Relaxed structures from a DFT study of one Cs atom on free-standing monolayer 1H-WS2 with a vacancy of one W and all its six S neighbours

They can include metastable forms and reference structures, such as a clean host or a free molecule. Learned potentials proposed many of the starting structures, and made any amorphous part.

A slab (CsS48W26, net moment 1 μB), relaxed in r2SCAN+rVV10:
75
Lattice="14.2655 8.2362 0 -14.2655 8.2362 0 0 0 17" pbc="T T F"
S -1.544 4.564 6.218
S 1.542 4.564 6.218
S -9.557 7.265 6.238
S 9.555 7.266 6.238
S -3.201 12.878 6.234
S 3.199 12.878 6.234
S -7.861 4.539 6.266
S -4.683 4.5 6.278
S 4.682 4.5 6.277
S 7.859 4.539 6.265
S -6.34 7.299 6.27
S -3.156 7.343 6.265
S 3.154 7.343 6.265
S 6.339 7.299 6.269
S -0.001 7.391 6.253
S -11.408 9.872 6.305
S 11.406 9.872 6.306
S -8.028 10.036 6.278
S 8.027 10.036 6.278
S -4.779 10.078 6.27
S 4.777 10.078 6.27
S -1.555 10.182 6.278
S 1.553 10.182 6.277
S -0.001 13.223 6.313
W -1.353 2.836 7.789
W 1.351 2.836 7.789
W -9.464 5.465 7.827
W -6.283 5.455 7.827
W -3.127 5.482 7.815
W -0.001 5.522 7.803
W 3.126 5.482 7.814
W 6.281 5.455 7.826
W 9.462 5.466 7.827
W -11.149 7.94 7.817
W 11.147 7.94 7.817
W -7.96 8.207 7.825
W -4.758 8.237 7.825
W 4.756 8.237 7.825
W 7.958 8.206 7.825
W -1.582 8.305 7.819
W 1.58 8.305 7.819
W -9.659 10.892 7.82
W 9.657 10.892 7.821
W -6.404 10.951 7.828
W -3.18 11.027 7.823
W 3.178 11.027 7.823
W 6.403 10.951 7.828
W -0.001 11.17 7.826
W -1.822 13.914 7.817
W 1.82 13.915 7.816
S -2.821 1.634 9.326
S 2.818 1.634 9.326
S -0.001 13.24 9.334
S -7.86 4.539 9.39
S -4.672 4.501 9.37
S -1.524 4.547 9.386
S 1.522 4.547 9.386
S 4.67 4.501 9.369
S 7.858 4.54 9.39
S -9.561 7.274 9.403
S -6.339 7.3 9.382
S -3.15 7.334 9.376
S 3.148 7.334 9.376
S 6.337 7.3 9.381
S 9.559 7.274 9.403
S -0.001 7.375 9.37
S -8.034 10.035 9.373
S 8.032 10.035 9.373
S -4.775 10.077 9.381
S 4.773 10.077 9.381
S -1.557 10.175 9.369
S 1.555 10.175 9.369
S -3.192 12.877 9.405
S 3.19 12.877 9.405
Cs -0.002 16.448 10.782

A slab (CsS48W26, net moment 1 μB), relaxed in r2SCAN+rVV10:
75
Lattice="14.2655 8.2362 0 -14.2655 8.2362 0 0 0 17" pbc="T T F"
S -7.866 4.541 6.938
S 7.864 4.541 6.938
S -1.533 4.58 6.909
S 1.531 4.581 6.909
S -9.534 7.274 6.909
S -6.334 7.299 6.942
S -3.155 7.338 6.942
S 3.153 7.339 6.942
S 6.332 7.299 6.942
S 9.531 7.273 6.909
S -0.001 7.391 6.938
S -4.779 10.072 6.942
S 4.777 10.072 6.942
S -3.202 12.856 6.909
S 3.199 12.855 6.909
S -2.877 1.661 6.986
S 2.875 1.661 6.985
S -4.684 4.507 6.95
S 4.682 4.508 6.95
S -8.021 10.039 6.95
S 8.019 10.039 6.951
S -1.563 10.163 6.95
S 1.561 10.163 6.95
S -0.001 13.152 6.985
Cs -0.002 0.001 8.51
W -4.627 2.671 8.5
W 4.625 2.671 8.499
W -1.363 2.882 8.5
W 1.36 2.882 8.5
W -9.469 5.467 8.499
W -6.286 5.457 8.499
W -3.13 5.488 8.5
W -0.001 5.54 8.5
W 3.128 5.488 8.499
W 6.284 5.457 8.5
W 9.467 5.466 8.5
W -11.09 7.976 8.5
W 11.088 7.975 8.5
W -7.949 8.202 8.499
W -4.756 8.236 8.499
W 4.754 8.237 8.499
W 7.947 8.202 8.5
W -1.584 8.301 8.499
W 1.582 8.301 8.499
W -6.398 10.951 8.5
W -3.189 11.019 8.499
W 3.187 11.019 8.499
W 6.396 10.951 8.5
W -0.001 11.131 8.499
W -1.816 13.853 8.5
W 1.813 13.852 8.5
S -2.88 1.663 10.014
S 2.879 1.663 10.014
S -4.684 4.507 10.049
S 4.682 4.507 10.049
S -8.022 10.039 10.049
S 8.02 10.039 10.049
S -1.563 10.163 10.048
S 1.56 10.163 10.048
S -0.001 13.148 10.014
S -7.866 4.541 10.062
S 7.863 4.541 10.062
S -1.533 4.581 10.091
S 1.531 4.581 10.091
S -9.534 7.273 10.091
S -6.334 7.299 10.057
S -3.155 7.339 10.057
S 3.153 7.339 10.057
S 6.332 7.299 10.057
S 9.531 7.273 10.091
S -0.001 7.392 10.062
S -4.779 10.072 10.057
S 4.777 10.072 10.057
S -3.202 12.855 10.091
S 3.199 12.856 10.091

A slab (S48W26, net moment 2 μB), relaxed in r2SCAN+rVV10:
74
Lattice="14.2655 8.2362 0 -14.2655 8.2362 0 0 0 17" pbc="T T F"
S -1.544 4.53 6.925
S 1.542 4.53 6.925
S -7.894 4.561 6.94
S 7.892 4.56 6.94
S -9.555 7.305 6.917
S -6.337 7.308 6.944
S -3.154 7.325 6.943
S 3.152 7.325 6.942
S 6.335 7.308 6.943
S 9.553 7.305 6.917
S -0.001 7.353 6.941
S -7.997 10.051 6.95
S -4.764 10.078 6.944
S 4.762 10.078 6.943
S 7.995 10.051 6.95
S -3.161 12.873 6.922
S 3.159 12.873 6.922
S -4.703 4.515 6.952
S 4.701 4.515 6.952
S -11.361 9.907 6.985
S 11.359 9.907 6.985
S -1.56 10.145 6.952
S 1.558 10.144 6.952
S -0.001 13.147 6.995
W -1.381 2.792 8.498
W 1.379 2.792 8.498
W -9.497 5.489 8.5
W -6.305 5.467 8.501
W -3.138 5.474 8.5
W -0.001 5.496 8.499
W 3.136 5.474 8.499
W 6.303 5.467 8.5
W 9.495 5.49 8.5
W -11.135 8.01 8.499
W 11.133 8.01 8.499
W -7.946 8.221 8.501
W -4.751 8.237 8.501
W 4.749 8.237 8.5
W 7.944 8.221 8.501
W -1.581 8.279 8.501
W 1.579 8.279 8.5
W -9.619 10.911 8.5
W 9.617 10.911 8.5
W -6.378 10.966 8.501
W -3.171 11.02 8.501
W 3.169 11.019 8.501
W 6.376 10.966 8.501
W -0.001 11.118 8.501
W -1.763 13.893 8.5
W 1.761 13.894 8.5
S -4.703 4.515 10.049
S 4.701 4.515 10.048
S -11.363 9.908 10.012
S 11.361 9.907 10.013
S -1.56 10.144 10.049
S 1.558 10.144 10.049
S -0.001 13.148 10.005
S -1.543 4.528 10.074
S 1.541 4.528 10.073
S -7.894 4.561 10.061
S 7.892 4.561 10.061
S -9.557 7.305 10.083
S -6.337 7.308 10.058
S -3.154 7.324 10.058
S 3.152 7.324 10.058
S 6.335 7.308 10.058
S 9.555 7.305 10.083
S -0.001 7.352 10.059
S -7.998 10.051 10.052
S -4.764 10.078 10.058
S 4.762 10.078 10.058
S 7.996 10.051 10.052
S -3.161 12.873 10.079
S 3.159 12.873 10.079
